r²SCAN+rVV10//rev-vdW-DF2 run on the reaction CH3CH(CH3)OH* → CH3C(CH3)OH* + H* on Ru(0001) precovered with 2.9 CH2CHCH2 per nm², 1.02 nm² cell (remark: the same calculation in rev-vdW-DF2 missed its lab check on clean surfaces' barriers; any barrier to entering the layer is left out) finished: E_TS relative to the gas-phase reactant = 0.11 eV
r²SCAN+rVV10//rev-vdW-DF2 run on surface reaction CH3CH2OH_ads → CH3CH2O_ads + H_ads on Mo(110) with 5.3 × 10¹⁴ cm⁻² of preadsorbed I, periodic surface cell of 1.12 square nanometres (remark: the same calculation in rev-vdW-DF2 missed its lab check on clean surfaces' barriers; the layer rearranges into a higher form than its reference, and a lower one may exist; any barrier to entering the layer is left out) finished: E_TS relative to the gas-phase reactant = -0.43 eV